{"compound": "SiBCN (amorphous, 8 at% H, model formula Si28B24N54C8H10)", "system": "reaction B-N + H2O → B-OH + H-N of one molecule with one B-N bond, at one 1.46 Å bond selected for its low-energy transition state, attacked B coordinated to 2 N and 1 C, leaving N to 1 B and 2 Si at 109° and 114° to that bond", "method": "r2SCAN+rVV10", "remark": "the glass is a bond-switching model; this glass's gap and easiest reactions may be those of defects", "ZPE correction to the energy of the reactant complex (relative to the isolated molecule and pristine glass) [eV]": 0.07}
{"compound": "hydrogenated amorphous silicon carbonitride (a-SiCN:H, 39 at.% H, Si36N22C28H54 cell)", "system": "reaction Si-N + CH3OH → Si-OCH3 + H-N of one molecule with one Si-N bond, reaction at one typical 1.76 Å bond, where the attacked Si has 4 N ligands and the departing N binds 1 H and 2 Si at 112° and 113° to that bond", "method": "r2SCAN+rVV10", "remark": "the glass is a bond-switching model", "ZPE correction to the energy of the reactant complex (relative to the isolated molecule and pristine glass) [eV]": 0.05}
{"compound": "amorphous SiO2 (OH/Si = 1/6, modeled as Si36O75H6)", "system": "reaction Si-O + H2 → Si-H + H-O of one molecule with one Si-O bond, attack on the Si of an SiO4 unit at one 1.64 Å bond chosen for a low saddle point, leaving O shared by 2 Si with a bridging angle of 120°", "method": "r2SCAN+rVV10", "remark": "the glass is a bond-switching model", "ZPE correction to the energy of the reactant complex (relative to the isolated molecule and pristine glass) [eV]": 0.05, "ZPE correction to the barrier measured from the separated reactants (free gas and empty glass) [eV]": 0.11, "zero-point energy correction to the reaction energy (relative to the free gas and the empty glass) [eV]": 0.24}
{"compound": "phosphosilicate glass with one P to eight Si (modelled as Si32P4O74)", "system": "reaction P=O + H2O → P(OH)-OH of one molecule with one P=O bond, at one 1.45 Å bond picked as typical, with the attacked P bonded to O at 1.45, O at 1.55, O at 1.55 and O at 1.59 Å, and the double bond's O to 1 P", "method": "r2SCAN+rVV10", "remark": "the glass is a bond-switching model", "ZPE correction to the energy of the reactant complex (relative to the isolated molecule and pristine glass) [eV]": 0.09, "ZPE correction to the barrier measured from the separated reactants (free gas and empty glass) [eV]": 0.01, "zero-point energy correction to the reaction energy (relative to the free gas and the empty glass) [eV]": 0.14}